Calculated properties

CaMgPd (space group Pnma), (210) surface | r2SCAN | work function: 3.31 eV
CaYAlO4 (space group Pnma) | PBEsol, at the ground state's structure | estimated depth of Ce³⁺'s 5d level below the conduction band: 0.02 eV
SO₂F₂ (space group Fmm2) | HSE06 | theoretical band gap: 8.21 eV
Ba₃Cu₄Si₂ (space group Cmmm), compare: mixture | RPBE | volume in RPBE: 26.64 Å³ per atom | formation energy in RPBE: -0.155 eV per atom
Ta₂NbCo₃Si₃ (space group Imm2) | r2SCAN | shear modulus: 123 GPa | Young's modulus: 310 GPa
Mg17Ga12 (space group I-43m) | r2SCAN | bulk modulus: 51 GPa
Be₄Te₃Se (space group I4̄2m) | r2SCAN+rVV10 | formation energy: -0.56 eV/atom
HfMo₃O₈ (space group P3m1) | HSE06 | volume: 11.4 Å³/atom
NiVO₄ (space group C2/c) | r2SCAN+U | bulk modulus: 92 GPa
BaPbS2 (space group P21/c), K on Ba's site | the study of a defect (r2SCAN, along one configuration coordinate) | room-temperature width of the acceptor's emission band: 0.37 eV | defect's Huang-Rhys factor: 17.0
Cu4SiP8 (space group I41/a) | HSE06 | volume: 16.4 Å³/atom
CsIr8Zn2Al4As2 (space group P4/mmm) | r2SCAN | volume: 16.7 Å³/atom
Li₂PtSi₃ (space group P6₃/mmc), (112̄2) surface | r2SCAN | work function: 4.39 eV
Cu6TaO8 (space group I422) | r2SCAN | theoretical band gap: 0.00 eV
NaBiS₂ (space group C2/c) | r2SCAN+rVV10 | density: 5.24 g/cm³ | energy above competing phases: 19 meV/atom | cohesive energy: 3.33 eV/atom
CsSc₈Ge₄N₃ (space group P4/mmm) | r2SCAN | shear modulus: 33 GPa | Young's modulus: 82 GPa
2H-SrNiO₃, (101̄0) surface, no spin | r2SCAN | surface energy: 0.72 J/m2
orthorhombic MgSiN₂ (space group Pna2₁) | r2SCAN | formation energy: -1.37 eV/atom
Ba₂ScInTe₅ (space group Cmc2₁) | HSE06 | theoretical band gap: 1.50 eV
Mn₂Co₃Ge (space group P3̄m1), (101̄4) surface | r2SCAN | surface energy: 2.18 J/m2
CrWO6 (space group P-1), (10-1) surface, no spin | r2SCAN+U+rVV10 | surface energy: 0.54 J/m2
SrBeF₄ (space group P2₁/c), (011) surface | r2SCAN | surface energy: 0.42 J/m2
Cd(SH)Cl (space group P6₃mc), (101̄0) surface | r2SCAN+rVV10 | semilocal electron affinity: 3.30 eV | semilocal ionisation energy: 6.27 eV
Y₆Mg₃O₂N₂Se₆F₂ (space group P1̄), (111) surface | r2SCAN | adsorption energy of whole H2 in r2SCAN: -0.14 eV